First-principles data

At the r2SCAN+rVV10 level, a random solid solution of Al0.633Mn0.367Sb (F-43m) shows a formation energy of -0.07 eV/atom.

At the r2SCAN level, a random solid solution of Hf0.875Cr0.125O2 (P2_1/c) shows a formation energy of -3.55 eV/atom.

At the r2SCAN+U level, a random solid solution of Ni0.5Mn0.5WO4 (P2/c) shows a formation energy of -2.09 eV/atom.

At the r2SCAN+rVV10 level, a random solid solution of GaSe0.375S0.625 (P6_3/mmc) shows a formation energy of -0.73 eV/atom.

At the r2SCAN+rVV10 level, Sr3Ga2As4 (C2/c) shows a formation energy of -1.06 eV/atom.

At the r2SCAN level, a random solid solution of Zr0.25Hf0.75 (P6_3/mmc) shows a formation energy of 0.01 eV/atom.

According to r2SCAN, a random solid solution of In0.367Al0.633N (P6_3mc) has a formation energy of -1.00 eV/atom.

At the r2SCAN level, a random solid solution of Ta1.5Mo1.5B2 (P4/mbm) shows a formation energy of -0.60 eV/atom.

According to r2SCAN, a random solid solution of Gd0.75Y1.25Ti2O7 (Fd-3m) has a formation energy of -3.62 eV/atom.

According to r2SCAN+U+rVV10, MnMoTeO6 (P21212) has a formation energy of -1.74 eV/atom.

According to r2SCAN, a random alloy of La2MgRh0.25Ti0.75O6 (P21/c) has a formation energy of -3.37 eV/atom.

According to r2SCAN+rVV10, a random alloy of Bi2S1.125Se1.875 (P1) (remark: The cell didn't keep the structure that is given, since its atoms moved up to 1.1 Å from their sites, so its values are those of a distorted form; The semilocal gap was 0.17 eV narrower at other k-points than at the end members' valleys, so the gap is too wide by about that) has a formation energy of -0.43 eV/atom.